Compound, Space group, Case, Functional, Remark, Result
ordered AlP0.5As0.5, F-43m, -, PBEsol, -, theoretical density 3.057 g/cm^3; mean nearest-neighbour distance 2.399 Å; lattice parameter a 11.16 Å
BiSb3STe5, R3m, -, MACE-MPA-0+D3(BJ) (machine-learned potential), -, atomic volume 30.5 Å³/atom
TiSnSe4, -, "sheet, +2.4% biaxial strain in its plane", PBE, -, vacuum work function 5.96 eV
ZrTa3Si4, Pmm2, at 3 GPa, PBEsol, doubtful: the cell's symmetry or starting geometry may have kept it from a lower structure, longest Ta bond length in the first coordination shell 2.947 Å; (V − V0)/V0 -1.840 %